SiO2(101) (α-cristobalite, 4.9 single silanols/nm²), band of the bend of OH bonded to Si (2 modes per cell) at the reacting site after the step Hf-O-H* + GaMe3 → Hf-O-GaMe2* + CH4 (earlier: HfCl4 binds at O-H and loses Cl as HCl, then H2O replaces the grafted group's Cl with OH, releasing HCl (three times)), 1.6 nm² cell | rev-vdW-DF2 (remark: such values missed their lab check in r2SCAN+rVV10; the product may have lower forms) | intensity-weighted mean harmonic frequency: 1032 cm-1